First-principles data

We ran r2SCAN+rVV10 on SrPtCl6 [R-3m] and found that its mean electron mass is 0.50 electron masses.
We ran r2SCAN+rVV10 on C18H16CuNa2O16 [P-1] and found that its effective density of valence states at 300 K is 3.8e+20 per cm³, its distance to the next valence band of its spin is 0.45 eV and its distance to the valence top of the other spin is 0.43 eV.
We ran DFT-r2SCAN on tremolite Ca2Mg5Si8O22(OH)2 and found that its distance to the next valence band is 0.02 eV.
We ran r2SCAN+rVV10 on NaHgIF2 [P21/m] and found that its electron density of states mass is 0.44 m_e, its effective density of conduction states at 300 K is 7.3e+18 per cm³, its distance to the next conduction band is 1.16 eV, its hole mass is 1.7 m_e, its hole density of states mass is 3.8 m_e and its effective density of valence states at 300 K is 1.9e+20 per cm³.
When Sr3Zn4Ge2 [C2/m] is calculated with DFT-r2SCAN (remark: metallic, and in good metals electrons carry most of the heat), the bulk over shear modulus is 1.50, the longitudinal sound speed is 4.16 km/s, the transverse sound speed is 2.47 km/s, the mean sound speed is 2.74 km/s, the Debye temperature is 280 K and the minimum lattice thermal conductivity is 0.60 W/(m K).
We ran DFT-r2SCAN on CaCo2SiB [I4mm] and found that its colour CIELAB (L*) is 69, its colour CIELAB (a*) is 5, its colour CIELAB (b*) is 3 and its colour CIELAB (C*) is 6.
When SrCu3Al5 [Cmcm] is calculated with DFT-r2SCAN, the colour CIELAB (L*) is 82, the colour CIELAB (a*) is -1, the colour CIELAB (b*) is -4 and the colour CIELAB (C*) is 4.
When BaGa2Si2O8 [C2/c] is calculated with DFT-r2SCAN, the elastic constant (C44) is 28.1 GPa, the elastic constant (C55) is 38.3 GPa, the elastic constant (C66) is 23.6 GPa, the elastic constant (C15) is 12.6 GPa, the elastic constant (C25) is -15.7 GPa and the elastic constant (C35) is 1.1 GPa.